Computed values

Formula & Space group & Method & Total magnetic moment per atom [μB/atom] \\
\hline
SrHg$_2$In$_2$ & No. 139 & r2SCAN & 0.0 \\
Mg2V4O9 & C2/c & r2SCAN & 0.4 \\
RhIr2Te6 & C2/m & optB86b-vdW & 0.0 \\
Fe$_5$Ir$_7$ & No. 119 & r2SCAN & 0.0 \\
Al$_3$BC$_3$ & No. 194 & HSE06 & 0.0 \\
Ta$_2$Fe$_3$Ga & No. 194 & r2SCAN & 0.0 \\
BaPd$_2$S$_3$ & No. 11 & r²SCAN+rVV10 & 0.0 \\
Ba$_2$InO$_3$F & No. 129 & r2SCAN & 0.0 \\